With r²SCAN shifted to the HSE06 gap, we obtain for NaIn(SeO3)2 [Pnma] a refractive index n (λ → ∞) of 1.82, a high-frequency dielectric constant of 3.29, an index of refraction at 589 nm of 1.85, an optical anisotropy Δn in the long-wavelength limit of 0.096, a birefringence at 589 nm of 0.104 and an Abbe value of 36.
Calculations on C10H14N8NiO2 [C2/m, monoclinic] with r²SCAN+rVV10 shifted to the HSE06 gap yield a refractive index n (λ → ∞) of 1.64, a high-frequency dielectric constant of 2.68, an index of refraction at 589 nm of 1.66, an optical anisotropy Δn in the long-wavelength limit of 0.219, a birefringence at 589 nm of 0.237 and an Abbe value of 44.
With r²SCAN+rVV10 shifted to the HSE06 gap, we obtain for PbAt2 [P63mc] a refractive index n (λ → ∞) of 2.74, a high-frequency dielectric constant of 7.51, an index of refraction at 589 nm of 3.11, an optical anisotropy Δn in the long-wavelength limit of 0.010, a birefringence at 589 nm of 0.044 and a direct-transition absorption onset at α = 1 × 10⁴ cm⁻¹ of 2.50 eV.
With r²SCAN+rVV10 shifted to the HSE06 gap, we obtain for Cs2NpSnTe4 [P2/m, monoclinic] a refractive index n (λ → ∞) of 3.22, a high-frequency dielectric constant of 10.4, an index of refraction at 589 nm of 3.29, an optical anisotropy Δn in the long-wavelength limit of 1.019, a birefringence at 589 nm of 0.637 and a direct-transition absorption onset at α = 1 × 10⁴ cm⁻¹ of 0.54 eV.
With r²SCAN+rVV10 shifted to the HSE06 gap, we obtain for C18H10F6 [P-1, triclinic] a refractive index n (λ → ∞) of 2.18, a high-frequency dielectric constant of 4.75, an optical anisotropy Δn in the long-wavelength limit of 1.421, a birefringence at 589 nm of 3.236, a direct-transition absorption onset at α = 1 × 10⁴ cm⁻¹ of 1.96 eV and a calculated blueshift of the absorption onset from the bandgap of 0.00 eV.
With r²SCAN+rVV10 shifted to the HSE06 gap, we obtain for Cs2Ag2NpTe4 [C2/m, monoclinic] a refractive index n (λ → ∞) of 2.78, a high-frequency dielectric constant of 7.75, an index of refraction at 589 nm of 2.60, an optical anisotropy Δn in the long-wavelength limit of 0.460, a birefringence at 589 nm of 0.246 and a direct-transition absorption onset at α = 1 × 10⁴ cm⁻¹ of 1.11 eV.
With r²SCAN+rVV10 shifted to the HSE06 gap, we obtain for C12H8Ag2FeN8 [C2/c, monoclinic] a refractive index n (λ → ∞) of 1.92, a high-frequency dielectric constant of 3.70, an index of refraction at 589 nm of 2.00, an optical anisotropy Δn in the long-wavelength limit of 0.143, a birefringence at 589 nm of 0.156 and an Abbe value of 13.
With r²SCAN shifted to the HSE06 gap, we obtain for KCaZnF6 [Imma, orthorhombic] a refractive index n (λ → ∞) of 1.80, a high-frequency dielectric constant of 3.25, an index of refraction at 589 nm of 2.63, an optical anisotropy Δn in the long-wavelength limit of 0.610, a birefringence at 589 nm of 1.679 and a direct-transition absorption onset at α = 1 × 10⁴ cm⁻¹ of 2.03 eV.
Calculations on Na2LaNdSe4 [P2/m] with r²SCAN+rVV10 shifted to the HSE06 gap yield a refractive index n (λ → ∞) of 2.38, a high-frequency dielectric constant of 5.66, an index of refraction at 589 nm of 2.56, an optical anisotropy Δn in the long-wavelength limit of 0.132, a birefringence at 589 nm of 0.173 and a direct-transition absorption onset at α = 1 × 10⁴ cm⁻¹ of 3.24 eV.
With r²SCAN shifted to the HSE06 gap, we obtain for BaBe2(PO4)2 [P-3m1] a refractive index n (λ → ∞) of 1.59, a high-frequency dielectric constant of 2.52, an index of refraction at 589 nm of 1.60, an optical anisotropy Δn in the long-wavelength limit of 0.013, a birefringence at 589 nm of 0.013 and an Abbe value of 85. In experiments on BaBe2(PO4)2 (minjiangite, P6/mmm), the refractive index is 1.587 (single crystal, at 589 nm, in the basal plane).
Calculations on CuFeF6 [Fm-3m] with r²SCAN+U shifted to the HSE06 gap yield a refractive index n (λ → ∞) of 1.86, a high-frequency dielectric constant of 3.47, an index of refraction at 589 nm of 2.06, an Abbe value of 4.7, a direct-transition absorption onset at α = 1 × 10⁴ cm⁻¹ of 3.17 eV and a calculated blueshift of the absorption onset from the bandgap of 0.51 eV.
With r²SCAN+rVV10 shifted to the HSE06 gap, we obtain for In2NpI4Br2 [C2/m, monoclinic] a refractive index n (λ → ∞) of 2.27, a high-frequency dielectric constant of 5.15, an index of refraction at 589 nm of 2.57, an optical anisotropy Δn in the long-wavelength limit of 0.082, a birefringence at 589 nm of 0.239 and a direct-transition absorption onset at α = 1 × 10⁴ cm⁻¹ of 1.99 eV.